formula	space group	theory	bulk elastic modulus [GPa]
Cs2Al2SO3	R-3m	PBE	65
Si8Ge7C	F-43m	MACE-MPA-0 (machine-learned potential)	68
potassium palladium telluride K2Pd3Te4	Fddd	MACE-MPA-0 (machine-learned potential)	19
magnesium copper zinc oxide MgCu2ZnO4	Pmmm	PBEsol	187